## NdAg2Ge2 (I4/mmm), (001) surface
r²SCAN results
work function φ: 3.83 eV

## K3NiH4Br (P4/nmm)
r²SCAN results
mean atomic volume: 20.1 Å^3/atom

## ZnPtTeO6 (P4_2nm, no. 102), temperature: 300
Boltzmann equation in r²SCAN results
average κL (r2SCAN, 300 K): 17.5 W/(m K)
lattice contribution to the thermal conductivity along the least conducting axis at 300 K, calculated by solving the BTE with the r²SCAN functional: 16.32 W/(m K)
lattice thermal conductivity anisotropy ratio κ_max/κ_min at 300 K (BTE, r2SCAN): 1.21
⟨Γ/ω⟩ (phonon BTE, r2SCAN, 300 K): 0.86 %
off-diagonal share of the lattice thermal conductivity at 300 K from r2SCAN Boltzmann transport: 1.95 %

## Zn4In15GaO4N16 (P1)
r²SCAN+rVV10 with the gap of HSE06, with independent particles results
optical constant k of the film at 193 nm: 1.19
refractive index n of the film at 193 nm: 2.22